Calculated properties

V2MoSiO6 (P1)
functional: DFT-HSE06
theoretical E_gap: 1.75 eV